Calculated properties

When Hf4NiGa (space group I422) is calculated with r²SCAN, the Drude plasma energy (mean over directions) is 3.018 eV, the Drude plasma energy (in the basal plane) is 2.346 eV, the Drude plasma energy (along c) is 4.040 eV, the resistivity times mean free path, ρλ (mean over directions) is 16.00 10⁻¹⁶ Ω m², the resistivity times mean free path, ρλ (in the basal plane) is 22.24 10⁻¹⁶ Ω m² and the resistivity times mean free path, ρλ (along c) is 10.25 10⁻¹⁶ Ω m².

When BaAuSi (space group Pmma) (on the lattice of SrAuSi) is calculated with r²SCAN, the Drude plasma energy (mean over directions) is 3.831 eV and the resistivity times mean free path, ρλ (mean over directions) is 23.31 10⁻¹⁶ Ω m².